Simulation summary

[CHGNet 0.3.0 (machine-learned potential)] W3MoO12 [Cm]: shear modulus (Hill average) = 45.05 GPa, Young's modulus (Hill average) = 122.3 GPa, Poisson's ratio (Hill average) = 0.357, longitudinal speed of sound in a polycrystal = 5.812 km/s, transverse speed of sound in a polycrystal = 2.739 km/s, elastic Debye temperature = 376.3 K
[PET-MAD-S 1.6+D3(BJ) (machine-learned potential)] BiAsSe₂Te [R3m, no. 160]: shear modulus (Hill average) = 16.96 GPa, Young's modulus (Hill average) = 44.13 GPa, elastic constant C11 = 69.76 GPa, elastic constant C12 = 35.53 GPa, elastic constant C13 = 23.58 GPa, elastic constant C33 = 42.88 GPa
[GFN1-xTB (tight binding)] 3C-SiC [F-43m]: shear modulus (Hill average) = 137.3 GPa, Young's modulus (Hill average) = 336.7 GPa, energy relative to the P-6m2 structure = -416.0 meV/atom, Poisson's ratio (Hill average) = 0.226, Vickers hardness (empirical estimate) = 20.74 GPa; vs measured: shear modulus = 191 GPa (β), Young's modulus = 410 GPa (3C, polycrystal), Poisson's ratio = 0.16 (beta, ceramic, sintered, about 93% dense), Vickers hardness = 2500 kgf/mm² (β, pressureless-sintered dense commercial ceramic)
[CHGNet 0.3.0 (machine-learned potential)] SnGeO4 [Cmmm]: shear modulus (Hill average) = 67.28 GPa, Young's modulus (Hill average) = 179.4 GPa, Poisson's ratio (Hill average) = 0.334, longitudinal speed of sound in a polycrystal = 6.524 km/s, transverse speed of sound in a polycrystal = 3.261 km/s, elastic Debye temperature = 487.2 K
[MACE-MPA-0 (machine-learned potential)] PdIrSi2 [P21/m]: shear modulus (Hill average) = 77.79 GPa, Young's modulus (Hill average) = 201.7 GPa
[PBE+D3(BJ)] aluminum oxyfluoride [Pmmn, no. 59]: shear modulus (Hill average) = 56.35 GPa, Young's modulus (Hill average) = 133.8 GPa, Poisson's ratio (Hill average) = 0.187
[MACE-MPA-0 (machine-learned potential)] CaNbO₂S [P4/mmm, no. 123]: shear modulus (Hill average) = 43.14 GPa, Young's modulus (Hill average) = 117.3 GPa, elastic constant C11 = 334.2 GPa, elastic constant C12 = 100.7 GPa, elastic constant C13 = 57.82 GPa, elastic constant C33 = 205.1 GPa
[SevenNet-l3i5 (machine-learned potential)] Co₃PdSi₄ [R3, no. 146]: shear modulus (Hill average) = 50.83 GPa, Young's modulus (Hill average) = 141.4 GPa, elastic constant C11 = 295.5 GPa, elastic constant C12 = 175.6 GPa, elastic constant C13 = 180.0 GPa, elastic constant C33 = 284.6 GPa